Computed values

formula	space group	method	shortest Si nearest-neighbour distance [Å]	distance from Si to its farthest first-shell neighbor [Å]
W3Ge2Si4	Cm, no. 8	r2SCAN	2.589	2.708
SnGe3Si2N8	Pm, no. 6	LDA	1.732	1.813
Zr2TaNbSi4	P2/m	r2SCAN	2.581	2.683
Pt8GeSi7	Pm, no. 6	PBE	2.429	2.942
Pt2PdNiSi4	Pm	PBEsol	2.335	2.707
Zr2WTiSi4	Pm, no. 6	r2SCAN	2.402	2.834
TiVGe2Si2	C2	r2SCAN	2.510	3.255
Ni8GeSi7	Pm	PBE	2.285	2.728
YScSi2O7	C2, no. 5	PBE	1.638	1.650
Sn4Ge3Si5	Cm, no. 8	PBEsol	2.412	2.638
PdNiSi2	P21, no. 4	PBEsol	2.387	3.061
SnSiO4	P21, no. 4	PBE	1.632	1.638
GeSiCSn	Pm, no. 6	PBEsol	1.841	1.877
Co3NiSiGe	Pm	PBE	2.309	2.696
Ge3Si5	Cm, no. 8	r2SCAN	2.324	2.470
Co3Ni2Si10	C2/m, no. 12	PBEsol	2.259	2.678
Ge3SiO8	C2	PBE	1.635	1.637
Si2GeO6	C2, no. 5	PBE	1.628	1.637
RuNiSi2	P21	LDA	2.339	2.903
Si6C5Ge	Cm, no. 8	PBE	1.859	2.028
SiGe	Pm, no. 6	PBE	2.370	2.469
La2Si2O7	P21/m, no. 11	r2SCAN	1.606	1.678
SiGe5N8	Pm	PBEsol	1.738	1.781
Mn2SiTeO7	Cm, no. 8	PBEsol	1.694	1.871
ZrGeSi2O8	P2/m	PBE	1.800	1.856
ZrTiSi4	C2/m, no. 12	PBEsol	2.351	2.874
La5Si5I3	C2/m	PBEsol	2.357	2.454
Ni3PtSi4	Pm	r2SCAN	2.238	2.759
Be4HfTi3Si4	P2/m	PBEsol	2.096	2.137